| compound | system | method | remark | ⁶⁹Ga isotropic hyperfine coupling constant [MHz] | smallest-magnitude principal value of the ⁶⁹Ga hyperfine tensor [MHz] | ⁶⁹Ga hyperfine coupling Ayy (intermediate-magnitude principal value) [MHz] | ⁶⁹Ga hyperfine coupling Azz (largest-magnitude principal value) [MHz] |
|---|---|---|---|---|---|---|---|
| Ga2O3 in the amorphous phase | Ga atom (neighbours O at 1.86, 1.88, 1.91, 2.02 and 2.06 Å; nearest metal Ga at 2.90 Å; 4.49 Å from the defect) at an O vacancy holding one H (charge 0; as H on metal; the missing O was bonded to 3 Ga; nearest metals Ga at 1.4 Å, Ga at 1.8 Å, Ga at 2.6 Å, Ga at 3.4 Å and Ga at 3.5 Å) | LAK on r2SCAN geometries | not checked against measurements; a learned potential made the glass; the isotropic part lacks core polarization; this form is never the stable one in HSE06 | 32.2 | 28.4 | 29.2 | 39.1 |
| InGaZnO4 in the amorphous phase | Ga atom (neighbours O at 1.79, 1.82 and 1.88 Å; nearest metal Zn at 3.10 Å; 1.86 Å from the defect) with the most spin in its sphere at an O vacancy (charge +1; the missing O was bonded to 1 In, 1 Ga and 2 Zn; nearest metals Ga at 1.9 Å, Zn at 2.0 Å, In at 2.5 Å, Zn at 2.6 Å and Zn at 3.3 Å) | HSE06 on r2SCAN geometries | not checked against measurements; a learned potential made the glass; it may ionize in a larger cell; this method's Ga and In couplings were 30 to 70% too small in two measured radicals; the isotropic part lacks core polarization; this form is never the stable one in HSE06 | 1164 | 1110 | 1113 | 1268 |
| amorphous Ga-Zn oxide (Ga:Zn = 5:1) | Ga atom (neighbours O at 1.84, 1.84, 1.86 and 1.92 Å; nearest metal Ga at 3.03 Å; 3.19 Å from the defect) at an O vacancy (charge +1; the missing O was bonded to 2 Ga and 1 Zn; nearest metals Ga at 1.8 Å, Ga at 2.1 Å, Zn at 2.4 Å, Ga at 2.8 Å and Ga at 3.2 Å) | DFT (r2SCAN) | not checked against measurements; a learned potential made the glass; this method's Ga and In couplings were 30 to 70% too small in two measured radicals; the isotropic part lacks core polarization; this form is never the stable one in HSE06 | 94.8 | 94.0 | 94.8 | 95.5 |